Within AMSET without the carriers' screening of phonons (r2SCAN's bands fitted to HSE06's, with spin-orbit coupling), Zn2AsP [Pca2_1, No. 29] (temperature: 600, bands: hse06, carriers: electrons, doping: 19) is found to have an AMSET-predicted Seebeck coefficient α at 600 K for 10¹⁹ cm⁻³ electron doping of -365 uV/K, a peak n-type thermoelectric power factor S²σ at 600 K from AMSET of 52.1 μW/(cm K²), an n-type PF_max at 600 K (AMSET, best axis) of 66.7 μW/(cm K²), an AMSET n-type PF_best/PF_worst at 600 K and the optimal doping for the best axis of 1.8 and a peak dimensionless figure of merit for electron carriers at 600 K with an assumed phonon thermal conductivity κph of 1.51.
Within HSE06+D3, AuS3O9F3 [P2_1/c, No. 14] is found to have a calculated minimum direct band gap of 3.37 eV, a density of 3.48 g cm⁻³ and an energy relative to the most stable decomposition products of 0 meV atom⁻¹.
Within DFT (PBEsol), SnSbSe3 [R3m] is found to have an ω_log of 8.3 meV, a London penetration depth λL in the clean limit of 74 nm, a clean-limit coherence length of 50 nm, a Fermi-surface variation of the superconducting energy gap Δ of 23 % and a λ⟨ω²⟩ of 114 meV².
Cs2Te3 [Cmc2_1, No. 36] was studied in DFT (PBEsol), where its net spin moment equals 0.00 μB per atom.
Within phonons alone in r2SCAN, at 300 K, AlB2-type MgB2 [P6/mmm] is found to have an electronic mean free path ℓ at T = 300 K calculated with r²SCAN of 18.4 nm.
Within r2SCAN+U, Hg2Ni3TeO8 [P2/c, No. 13] is found to have a B0 of 82 GPa.
MgGa2ZrN4 [Pc] was studied in DFT (r2SCAN), where its enthalpy of formation equals -1.02 eV per atom.
Within DFT (r2SCAN), SrLa5BiS7 [P1, No. 1] is found to have a density of 5.61 g cm⁻³, an energy relative to the most stable decomposition products of 55 meV atom⁻¹ and an energy of cohesion of 5.46 eV per atom.
trigonal Mn2Sb2O7 was studied in r2SCAN+U (remark: the magnetic order is undecided), where its maximum atomic magnetic moment μ_max equals 4.32 μ_B, its magnetic polarization J equals 0.00 T and its lowest energy among non-FM spin configurations, referenced to FM equals -7 meV per magnetic atom.
Within r2SCANh, Ga2SeS2 [Imm2, No. 44] is found to have a calculated bandgap of 1.74 eV.
Within DFT (PBEsol), Ta2NbRe2 [I4/mmm, No. 139] is found to have a square-wire resistivity ρ (w = 8 nm, T = 300 K, SOC included) of 22.1 μΩ·cm.
Ni2PtSn4 [R-3m, No. 166] was studied in DFT (r2SCAN), where its net spin moment equals 0.00 μB per atom.
Within DFT (PBEsol), Fe8Co7Cu [Pm-3m, No. 221] is found to have an electron-phonon resistivity at 300 K along the direction of highest conductivity of 2.93 μΩ·cm, an average current spin polarisation with electron–phonon scattering alone of 94 %, a magnitude of the mean spin polarization P of the phonon-limited conductivity of 94 % and a highest spin polarisation of the phonon-limited conductivity along any direction of 94 %.
Sr8BiSb3Se2 [C2] was studied in hybrid DFT (HSE06), where its calculated bandgap equals 1.64 eV.
Bi2Sb [Pmma, No. 51] was studied in r2SCAN+rVV10, where its plasma frequency along the a axis equals 3.03 eV, its plasma frequency along the b axis equals 9.42 eV, its c-axis plasma frequency equals 2.89 eV and its largest principal plasma frequency equals 9.42 eV.
Within the bands' velocities (r2SCAN, with PBEsol's spin-orbit correction), Hf2CN [R-3m] (spin-orbit: if heavy) is found to have a Drude plasma energy at the r2SCAN level, with any correction for the spin-orbit interaction of 6.93 eV.